Calculated properties

## amorphous indium gallium zinc oxide with an atomic ratio of In:Ga:Zn = 1:3:6, Zn atom (with a share of the trapped electrons; neighbours O at 1.95, 2.00 and 2.02 Å; nearest metal Zn at 2.62 Å; 1.8 Å from the defect) at an O vacancy (charge 0; the missing O was bonded to 4 Zn; nearest metals Zn at 1.6 Å, Zn at 1.7 Å, Zn at 1.8 Å, Zn at 1.9 Å and Zn at 2.7 Å)
r2SCAN results
remark: such values missed their lab check; a learned potential made the glass
⁶⁷Zn NMR quadrupolar coupling parameter C_Q: 15.2 MHz
asymmetry η_Q of the quadrupole coupling tensor: 0.60

## an O vacancy with added NH near the interface of amorphous HfO2 on amorphous In2O3, 2.0 Å into the amorphous HfO2 from interface 1
HSE06 results
remark: one site in one model; the passivant doesn't stay bonded at the defect
total spin moment in charge state +1: 1 μ_B
Hirshfeld spin on the main spin-bearing atom, N, q = +1: 0.72 μ_B

## amorphous indium gallium zinc oxide with an atomic ratio of In:Ga:Zn = 2:1:3, Ga atom (with a share of the trapped electrons; neighbours O at 1.88, 1.94, 1.95 and 2.14 Å; nearest metal In at 2.80 Å; 1.66 Å from the defect) at an O vacancy (charge 0; the missing O was bonded to 1 In, 1 Ga and 2 Zn; nearest metals Ga at 1.7 Å, In at 1.9 Å, Zn at 2.0 Å, Zn at 2.6 Å and Ga at 2.8 Å)
LAK on r2SCAN geometries results
remark: such values missed their lab check; a learned potential made the glass; it may ionize in a larger cell
⁷¹Ga NMR quadrupolar coupling parameter C_Q: -12.3 MHz
asymmetry η_Q of the quadrupole coupling tensor: 0.38

## Al atom inserted into amorphous Y₂Si₂O₇, total charge +3, sample mean over the set of cells
r2SCAN results
remark: a learned potential made the glass
Bader atomic charge of Al at the TS of the hop: 2.57 e
total magnetic moment at the transition state of migration: 0 μ_B
nearest-neighbour distance of Al at the migration saddle point: 1.75 angstrom
host strain energy at the saddle point of the hop: 7.96 eV

## bare, unpassivated amorphous InGaZnO₄, surface O atom (bonded to Zn and Ga, and to Si of the adsorbate; 0.5 Å below the adsorbate-free surface's top heavy atom) beside intact adsorbed SiH(NMe2)3, coverage = 0.86/nm2
r2SCAN+rVV10 results
remark: one small patch, and a learned potential made the glass; at best metastable, as a reacted form is lower; a bond of the surface opens
bond distance R(O–Zn): 2.00 angstrom
bond distance R(O–Ga): 2.22 angstrom
interatomic distance of the O-Si bond (substrate to adsorbate): 1.70 angstrom

## reaction Ru(EtCp)(dmpd)* → Ru(CH3C(CH)CHC(CH2)CH3)(EtCp)* + H* on Ru(0001) precovered with 3.8 NH per nm², 1.59 nm² cell, dmpd: 2,4-dimethylpentadienyl
RPBE//rev-vdW-DF2 results
remark: any barrier to entering the layer is left out
transition-state energy relative to the gas-phase reactant: 2.66 eV

## H₂SO₄ attack on a TaO(OH)₂-OTaO(OH)₂ cluster representing Ta₂O₅ with Ta–O bond rupture in aqueous medium, 3 extra explicit H2O, [preassociated etchant] = 1 M, via initial coordination of the entering group to the metal
ωB97M-V/C-PCM//B3LYP-D4 results
remark: this method missed its lab check; the metal has fewer neighbors than in many solids, so may react far more easily than its film; the metal may hold too few waters; ωB97M-V's barriers on metals are below measured ones; forms with a further bridge, which can be much lower, were left out
Gibbs free energy barrier at 25 °C (largest rise from the reactants or any preceding minimum): 78.4 kJ/mol
log10 k (Eyring, per bond, k in s⁻¹, 25 °C, 1 M preassociated etchant): -0.9

## amorphous indium gallium zinc oxide with an atomic ratio of In:Ga:Zn = 1:1:2, O atom (bonded to 2 Ga and 1 Zn; 2.17 Å from the defect) at an O vacancy (charge +2; the missing O was bonded to 2 Ga and 1 Zn; nearest metals Zn at 1.9 Å, Ga at 2.2 Å, Zn at 2.5 Å, Zn at 2.6 Å and Ga at 2.9 Å)
r2SCAN results
remark: such values missed their lab check; a learned potential made the glass; includes a lasting rearrangement of the glass
C_Q(¹⁷O): -4.88 MHz
asymmetry η_Q of the quadrupole coupling tensor: 0.82

## m-zirconium oxide, ruthenium on the zirconium site, overall spin moment 2 μB when the defect charge is 0, 1 μB when it is -1
r2SCAN results
remark: from an extrapolated curve; such barriers missed their lab check, and real ones can be far lower
E_b,n (classical, CC diagram, q = 0 before capture): 0.48 eV

## rock salt GaN with Ca on 4.17% of the cation sites and Hf on 4.17% of the cation sites, stress-free, one quasi-random Ga44Ca2Hf2N48 cell
HSE06 on r2SCAN+rVV10 geometries results
remark: not checked against measurements
highest occupied level relative to that of the wurtzite phase, aligned at the anions: 0.22 eV
conduction-band offset relative to the wurtzite phase, aligned at the anions: -1.04 eV

## Si-doped t-HfO₂ (P42/nmc, 3.12% Si on cation sites), unstressed, disorder represented by a single Hf₃₁SiO₆₄ quasirandom cell
r2SCAN results
remark: not checked against measurements; the tetragonal cell has distorted in this method
shortest cell edge in the pseudocubic setting: 5.059 angstrom
middle pseudocubic lattice parameter: 5.093 angstrom
longest pseudocubic axis: 5.247 angstrom

## unimolecular decomposition of AsH(SiH₃)(g) to As(SiH₃)(g) and H(g)
ωB97M-V//ωB97X-D3(BJ) results
remark: not checked against measurements
D_0: 2.92 eV

## atomic Cl on the Cu(111) surface, 2.0 Cl atoms/nm², most stable site
RPBE on rescaled rev-vdW-DF2 geometries results
remark: the same calculation in rev-vdW-DF2 missed its lab check on pure metals
adsorption energy (Cl taken from gaseous HCl minus ½ H2, negative if exothermic): -0.74 eV

## hydroxylated m-HfO₂(-111) with 2.3 terminal and 2.3 bridging OH groups per nm², band of the antisymmetric Mo-C stretch of C bonded to Mo and O (mixed with the skeletal bend at Hf bonded to seven O; the higher in wavenumber of 2 such; 2 modes per cell) at the reacting site after the step Mo(CO)6 → Mo(CO)5* + CO, 1.3 nm² supercell
rev-vdW-DF2 results
remark: not checked against measurements; the product may have lower forms
infrared band strength per cell for out-of-plane polarisation: 7.2 km/mol

## silicon carbodiimide nitride (No. 41), boron on the carbon site, chemical potentials referenced to the elemental phases
r2SCAN with HSE06 band edges results
remark: not checked against measurements
defect formation enthalpy with the Fermi energy at midgap: -0.79 eV
stable charge state q at midgap E_F: -1 e

## single Pt-for-Ni substitution 0.2 Å under the mixed Al–Ni termination of NiAl(110)
rev-vdW-DF2 results
height of Pt relative to the top atomic plane of the clean surface: -0.08 angstrom
Pt off-centering distance: 0.12 angstrom
d_min(Pt–Al): 2.52 angstrom
d_min(Pt–Ni): 2.90 angstrom
partial charge on Pt from Bader analysis: -2.47 e
Δr_max (host atoms): 0.07 angstrom

## 4H-carborundum (No. 186), indium on the silicon site, 4H, Si(h) site, q = -1
HSE06 (partly with r2SCAN force constants) + T-matrix results
remark: not checked against measurements; the defect's scattering is probably a little low; a weak resonance can come from the cell's size; from a small supercell, whose images affect the defect strongly
frequency of resonant phonon scattering: 4.4 THz

## Ti + Au system (two neutral atoms in free space), Ti → Au (at rest), vs. E_lab, classical scattering on the repulsive part of V(r), lowest state found
scalar-relativistic r2SCAN results
remark: not checked against measurements
nuclear stopping power per unit atomic number density at 124 eV: 169 eV Å²
nuclear stopping power per unit atomic number density at 373 eV: 325 eV Å²
nuclear stopping power per unit atomic number density at 1243 eV: 613 eV Å²
nuclear stopping power per unit atomic number density at 3729 eV: 989 eV Å²

## a-SiO₂ (normal density, bond-switching model), one CO2 molecule, at the top of the barrier for crossing a ring of 7 Si and 7 O at one periodic cell's bottleneck, centred 2.04 Å from the nearest atom of the undisturbed structure, closest gas–glass contact C–O 2.38 Å
r2SCAN+rVV10 results
remark: the glass is a bond-switching model
total Bader charge of the molecule: -0.04 e
greatest distance between bonded atoms of the molecule: 1.170 angstrom
displacement of the most displaced atom of the amorphous host: 0.51 angstrom
ΔE_strain of the amorphous host: 0.55 eV

## anatase TiO₂:Sc,V (1 Sc and 1 V at Ti sites, 8-formula-unit cell), lowest-energy config. found, stress = 0, SG P-42m, ideal anatase axes, a ≤ b
PBEsol on r2SCAN+rVV10 geometries results
remark: not checked against measurements
mean Born effective charge Z*_aa of V: 6.59 e
average Born dynamical charge of V along b: 6.59 e
average Born effective charge of V along the c axis: 6.17 e
mean Born effective charge Z*_aa of O: -3.22 e
average Born dynamical charge of O along b: -3.22 e
average Born effective charge of O along the c axis: -2.83 e

## amorphous-phase AlN, reaction Al-N + NH3 → Al-NH2 + H-N of one molecule with one Al-N bond, reaction at one typical 1.9 Å bond, where the attacked Al has 4 N ligands and the departing N binds 4 Al at 112°, 116° and 121° to that bond
r2SCAN on r2SCAN+rVV10 geometries results
remark: barely checked against measurements; a learned potential made the glass; other bonds change too; probably about 0.2 eV too low, to judge by coupled cluster on molecules; the search is unsure in glasses with a metal; next to no barrier is left with zero-point energy; the attacked bond doesn't fully break
energy barrier relative to the most stable pre-reaction complex at the bond: 0.11 eV

## the gas-phase reaction AlH2(NHMe) → AlH3 + HN=CH2
PBE0-D3(BJ) results
remark: not checked against measurements; the saddle lies below the separated products
H_TS − H_reactants at 298 K, single step: 156.8 kJ/mol
ΔS‡ (298 K, 1 bar), one step: -6 J/(mol K)

## Ru atom inserted into amorphous Ru₅₀Zr₅₀, relaxed from the largest voids, site-averaged
PBEsol on r2SCAN geometries results
remark: not checked against measurements; a learned potential made the glass
solution energy with respect to elemental bulk Ru: -0.08 eV
saddle-point solution energy of the lowest-barrier hop vs. bulk Ru: 1.09 eV

## Hf₀.₅Zr₀.₅O₂:Ga,Ta (6.25 and 6.25 cat%, respectively) in the monoclinic P21/c phase, unstressed, disorder represented by a single Hf₁₄Zr₁₄Ga₂Ta₂O₆₄ quasirandom cell
HSE06 results
remark: not checked against measurements
calculated energy gap (counting any defect levels): 5.22 eV